Calculated properties

When the elementary step Ru(cyclo[CCH₂CH₂CHCHCH₂CH₂CH])(CO)₃(ads) → Ru(CO)₃(ads) + cyclo[CCH₂CH₂CHCHCH₂CH₂CH](ads) on the Ru(0001) surface is calculated with rev-vdW-DF2 (remark: this method missed its lab check; a ligand is bound by another atom than usual; the saddle is mainly another motion than the bond's breaking), the barrier height from the adsorbed reactant to the transition state is 0.05 eV.